Simulation summary

Calculations on orthorhombic Zr2Co2Ag [Immm, orthorhombic] (+1.5% biaxial strain in the (001) plane) with HSEsol yield an average DOS within approximately ±0.2 eV of the Fermi level of 0.454 states/eV per atom, a spin polarization near the Fermi level of -8.92 %, a maximum local spin moment of 1.470 μ_B, a ΔE vs. the undeformed cell of 3.021 meV/atom and a mean in-plane normal stress in the tension-positive convention of 2.081 GPa.

With HSE06, we obtain for tetragonal MgCd4Se2Te3 [I-4m2, tetragonal] a theoretical E_g^dir of 1.587 eV and a hole conductivity effective mass (directional harmonic mean) of 0.301 m_0.

With AM05, we obtain for rhombohedral titanium monophosphide (TiP) [R3m, rhombohedral] an average DOS within approximately ±0.2 eV of the Fermi level of 0.339 states/eV per atom and an average electron speed at the Fermi level of 2.805 10⁵ m/s.

Calculations on D022 vanadium trialuminide [I4/mmm, tetragonal] (+1.6% uniaxial strain along [100]) with LDA (remark: without LO-TO splitting) yield an ω_max(Γ) of 396 cm-1.